{"compound": "SiO2(101) (α-cristobalite, 4.9 single silanols/nm²)", "system": "reaction O-H* + SiMe3(NHSiMe3) + MeNH2 → O-SiMe3* + SiMe3(NH2) + MeNH2 (first ligand exchange), in-plane supercell area of 1.63 nm²", "method": "r²SCAN+rVV10", "change in outward dipole moment per cell from the pre-reaction to the post-reaction surface (any gaseous product removed) [e Å]": 0.41}
{"compound": "Si(100)-(2×1), with one H on each dimer atom", "system": "etch step (*Si)2(*SiH)Si• + CH3F(g) → (*Si)2(*SiH)SiF + CH3(g) (the dangling bond taking F from CH3F), 1.18 nm² cell", "method": "r²SCAN+rVV10", "out-of-plane dipole change per cell at the transition state (relative to the surface before reaction, positive outwards) [e Å]": 0.30, "net charge on the reacting Si atom at the transition state from Hirshfeld population analysis [e]": 0.08, "net charge on the reacting C atom at the transition state from Hirshfeld population analysis [e]": 0.00, "net charge on the reacting F atom at the transition state from Hirshfeld population analysis [e]": -0.10, "change in outward dipole moment per cell after the reaction step and removal of any gaseous product, relative to the surface before the step [e Å]": -0.12}